- 4H-SiC (space group P6₃mc), C–F defect pair (CSi–FC), 4H polytype, charge -1, Cs symmetry: PBEsol at r²SCAN's lattice mean distance from C to 3 C neighbours (for the defect's C) 1.584 Å, bond length F-Si (at the defect) 1.633 Å